First-principles data

amorphous oxide with a metal composition of In:Ga:Zn = 1:1:4, O atom (bonded to 1 Ga and 3 Zn; 2.68 Å from the defect) at an O vacancy holding two H (charge 0; as two H on metals; the missing O was bonded to 2 Ga and 1 Zn; nearest metals Zn at 1.9 Å, Ga at 1.9 Å, Ga at 2.1 Å, Ga at 3.0 Å and Ga at 3.1 Å) / DFT (r2SCAN) (remark: such values missed their lab check; a learned potential made the glass; includes a lasting rearrangement of the glass) / C_Q(¹⁷O): 1.87 MHz / electric field gradient asymmetry parameter: 0.73